Q: What does HSE06 on r²SCAN geometries give for a Zn atom (bonded to 4 O; 3.79 Å from the defect) at an O vacancy (charge 0; the missing O was bonded to 2 In and 1 Ga; nearest metals In at 1.7 Å, In at 1.8 Å, Ga at 2.4 Å, Ga at 3.5 Å and In at 3.7 Å) in non-crystalline InGaZnO4 formed by cooling at 270 kelvin per picosecond (remark: such values missed their lab check; a learned potential made the glass; includes a lasting rearrangement of the glass)?
A: The ⁶⁷Zn quadrupolar coupling constant C_Q is 20.9 MHz.